DFT results

## Ba2MgCu3As4 [#115], neutral missing As atom (V_As) (site 2 of 3), 30-atom cell
PBEsol results
electronic density of states near the Fermi level (within about 0.4 eV): 0.213 states/eV per atom

## MoNi14Ga [P4/mmm], Co substituting for Ni (site 1 of 5), 1 in 28
r2SCAN results
a-axis length: 4.984 Å
cell parameter along the c axis: 7.042 Å
⟨dNN⟩ (dopant site, 12-fold coordination): 2.473 Å
relative change in volume per atom: 0.088 %

## Sc4AuGa3(110) slab [#123], 9.4 Å film
HSE06 results
calculated VBM–CBM gap: 0.00 eV

## Y2Pt2Bi [#127], neutral missing Y atom (V_Y), 30-atom cell
SOGGA results
electronic density of states near the Fermi level (within about 0.4 eV): 0.455 states/eV per atom